{"formula": "Sn2(BO3)Cl", "sg": "P321", "xc": "r2SCAN+rVV10", "phonon-screened binding energy Eb of the lowest-energy exciton [eV]": 0.1706, "radius aX of the lowest-lying exciton (lattice polarisation included) [Å]": 4.6, "relative lowering of the ground-state exciton binding energy by lattice polarization [%]": 55, "upper phonon energy cutoff capturing nine-tenths of the lattice contribution to screening [meV]": 89}
{"formula": "K2MoAs2", "sg": "R-3", "xc": "r2SCAN, for the best-conducting or the mean polarisation", "remark": "above a zero of ε1 at 0.99 eV that is too damped to count", "ħω_p of the lowest plasmon (most conductive polarisation or polarisation average) [eV]": 5.17}
{"formula": "Na2H(OH)", "sg": "Pm", "xc": "PBEsol", "highest piezoelectric coupling k² for thickness-shear vibration [%]": 4.4, "max. clamped-film piezoelectric constant e31,f [C m⁻²]": 0.26, "largest ratio of the squared effective piezoelectric coefficient e31,f to the absolute permittivity [GPa]": 0.7}
{"formula": "HgPSe2S", "sg": "P-1", "xc": "rev-vdW-DF2", "D_calc [g cm⁻³]": 5.56, "signed distance to the hull of all other phases (positive above) [meV atom⁻¹]": -3}
{"formula": "BaHBO2", "sg": "P21/c", "xc": "r2SCAN", "E_form [eV atom⁻¹]": -2.3}
{"formula": "CaMg3Ni2H8 (calcium magnesium nickel hydride)", "sg": "C2/c", "xc": "HSE06", "calculated band-gap energy [eV]": 1.9}
{"formula": "Ba2B3S6Br", "sg": "R32", "xc": "HSE06", "remark": "without LO-TO splitting", "highest-frequency Γ mode without LO–TO splitting [cm^-1]": 957}
{"formula": "Th-Tc-Al compound Th2Tc3Al", "sg": "Cmcm", "xc": "r2SCAN", "total magnetic moment per atom [μB per atom]": 0.0}